Computed values

GeS₂ glass, reaction S-S + HF → S-F + H-S of one molecule with one S-S bond, at one 2.05 Å bond picked as typical, with the attacked S bonded to 1 S and 1 Ge, and the leaving S to 2 S at an angle of 107° to the bond, before the molecule comes by r²SCAN+rVV10 (remark: a learned potential made the glass) → partial charge of the attacked sulfur from Bader analysis -0.34 e, Bader charge of the leaving sulfur 0.02 e
Cr–Ga pair (neutral atoms, isolated), lowest-energy electronic state found by scalar-relativistic r²SCAN → energy difference ΔE between the second-lowest and lowest electronic configurations found at a separation of 0.5 Å 0.70 eV, energy difference ΔE between the second-lowest and lowest electronic configurations found at a separation of 0.6 Å 0.58 eV, energy difference ΔE between the second-lowest and lowest electronic configurations found at a separation of 0.7 Å 0.54 eV, energy difference ΔE between the second-lowest and lowest electronic configurations found at a separation of 0.8 Å 0.56 eV, energy difference ΔE between the second-lowest and lowest electronic configurations found at a separation of 0.9 Å 0.62 eV, energy difference ΔE between the second-lowest and lowest electronic configurations found at a separation of 1 Å 0.94 eV